According to rev-vdW-DF2, an isolated F adatom on clean, distorted cubic TaN(100) (remark: a soft, vacancy-free slab, unlike the real crystal) has a minimum adatom–Ta distance at the TS of the lowest-barrier hop of 2.29 Å, a transition-state height above the clean surface's topmost atom, for the lowest-barrier hop of 1.33 Å, a q_Bader at the saddle point of the easiest hop of -0.76 e and a magnitude of the adatom's Hirshfeld magnetic moment (spin only) at the easiest hop's transition state of 0.00 μB. According to r2SCAN+rVV10, a single Co atom adsorbed on Ta(110) at a biaxial strain of −1.5% (remark: functionals disagree on its spin) has a d(ad–Ta), shortest, most stable site of 2.45 Å, an adatom height at the lowest-energy site, relative to the outermost atom of the clean surface of 1.73 Å, a Bader charge at the lowest-energy site of -0.55 e and a size of the adatom's Hirshfeld spin moment at its lowest-energy binding site of 1.70 μB. At the r2SCAN+rVV10 level, a single W adatom on a pseudomorphic Ta monolayer on W(110) (remark: the added element's arrangement is assumed) shows a minimum adatom–Ta distance at the TS of the lowest-barrier hop of 2.46 Å, a transition-state height above the clean surface's topmost atom, for the lowest-barrier hop of 1.93 Å, a q_Bader at the saddle point of the easiest hop of -0.54 e and a magnitude of the adatom's Hirshfeld magnetic moment (spin only) at the easiest hop's transition state of 0.54 μB. At the r2SCAN+rVV10 level, a single Al adatom on Al(111) with Ta in a quarter of its top layer (remark: the added element's arrangement is assumed) shows a d(ad–Ta), shortest, most stable site of 2.60 Å, an adatom height at the lowest-energy site, relative to the outermost atom of the clean surface of 2.06 Å and a size of the adatom's Hirshfeld spin moment at its lowest-energy binding site of 0.38 μB. At the PBEsol level, a single Rh adatom at an A step (with a square microfacet), with Ta in every second site of its edge, of Rh(111) (remark: the added element's arrangement is assumed) shows a nearest-neighbour distance to Ta at the foot of the step of 2.50 Å, a qB at the foot of the step of -0.24 e and a magnitude of the Hirshfeld spin moment at the step's foot of 0.00 μB.